Simulation summary

| Crystal | Theory | Remark | Formation energy (gas-phase references: H₂O, CH₄, H₂) [eV] |
|---|---|---|---|
| c-C(O)CCHCHCHCH/Ir(100) | rev-vdW-DF2 | this method missed its lab check | 5.65 |